First-principles data

formula; space group; system; theory; remark; result
Hf5CN4; R-3m; -0.75% biaxial strain in the (0001) plane; DFT (LDA); -; "lattice constant a 3.155 Å; lattice constant c 39.03 Å; density 14.22 g/cm³; mean distance to the nearest neighbour 2.230 Å; shortest distance from C to its first shell of neighbours 2.236 Å; longest distance from C to its first shell of neighbours 2.236 Å"
Ge8Lu4Pd; Pmm2, #25; pressurized to 5 GPa; DFT-PBE; -; calculated band gap 0.00 eV
SSeSn; -; isolated sheet; LDA (VWN); -; calculated smallest direct gap 1.222 eV
Al2GaO6Sc; R3, #146; -; MACE-MPA-0 (machine-learned potential); -; volume 9.8 Å³ per atom
1T-HfS2; -; -; PBE+D3(BJ); -; "elastic constant C33 44.52 GPa; elastic constant C44 12.58 GPa; Poisson's ratio (Hill average) 0.209"
ordered TiS0.25Te1.75; P3m1, #156; -; rev-vdW-DF2; -; volume 26.1 Å³ per atom
SrCu3AuSb2; R3m; -; DFT (LDA); doubtful: it includes the strain energy of another functional's geometry; formation energy -0.26 eV per atom
ordered W0.5Mo0.5S2; -; isolated sheet, +0.75% equibiaxial in-plane strain; DFT-PBE; -; "mean distance to the nearest neighbour 2.419 Å; height between the outermost atoms 3.119 Å; shortest distance from Mo to its first shell of neighbours 2.421 Å; longest distance from Mo to its first shell of neighbours 2.428 Å"